First-principles data

N adatom on Cl-terminated Si(100)-(2×1) (one Cl per dimer atom), coverage of 0.85 × 10¹⁴ cm⁻² by HSE06-D3//r²SCAN+rVV10 (remark: not checked against measurements; the gap nearly closes, so it's sensitive to the cell and method; a bond of the surface opens) → E$_{ads}$ (negative for stable adsorption) -4.60 eV, adsorption energy E$_{ads}$, with ½ E(N$_{2}$) as the adsorbate reference 0.31 eV
adsorbed ZrCl$_{4}$ on a fluorinated wz-ZnO (10$\bar{1}$0) surface carrying 11.9 F atoms per nm², associative (non-dissociative) adsorption at 0.75 nm⁻² by r²SCAN+rVV10 (remark: not checked against measurements; the surface is metastable, as it has a lower form; at best metastable, as a reacted form is lower in r2SCAN+rVV10; a bond of the surface opens) → E$_{ads}$ (negative for stable adsorption) -2.50 eV
Ti(NMe2)4 adsorbed on bare MgO(100), associative (non-dissociative) adsorption at 0.71 nm⁻² by r²SCAN+rVV10 (remark: not checked against measurements) → E$_{ads}$ (negative for stable adsorption) -1.24 eV
pyridine adsorbed on 4H-SiC(0001), with one H on each top Si atom, associative (non-dissociative) adsorption at 1.02 nm⁻² by RPBE-D3//r²SCAN+rVV10 (remark: not checked against measurements) → E$_{ads}$ (negative for stable adsorption) -0.35 eV
CH2 adsorbed on bare Ge(100), with buckled dimers (p(2×2)), coverage 0.78 per nm², intact by ωB97M-V//r²SCAN+rVV10 (remark: the same calculation in r2SCAN+rVV10 missed its lab check; at best metastable, as a reacted form is lower in r2SCAN+rVV10) → E$_{ads}$ (negative for stable adsorption) -4.14 eV
EtCOOH adsorbed on fluorinated monoclinic HfO2(-111), with 18.3 F per nm², coverage 0.76 per nm², intact by r²SCAN+rVV10 (remark: not checked against measurements; the surface is metastable, as it has a lower form; a bond of the surface opens) → E$_{ads}$ (negative for stable adsorption) -1.56 eV
PH$_{3}$ on hydroxylated α-quartz SiO$_{2}$(0001) with 9.7 geminal (Q2) silanols per nm², associative (non-dissociative) adsorption at 0.70 nm⁻² by RPA@PBEsol//r²SCAN+rVV10 (remark: not checked against measurements) → E$_{ads}$ (negative for stable adsorption) -0.16 eV
ZrCl$_{4}$-adsorbed hydroxylated α-Al$_{2}$O$_{3}$ (0001) surface, 15.3 bridging OH groups/nm², associative (non-dissociative) adsorption at 0.73 nm⁻² by ωB97M-V//r²SCAN+rVV10 (remark: not checked against measurements) → E$_{ads}$ (negative for stable adsorption) -2.88 eV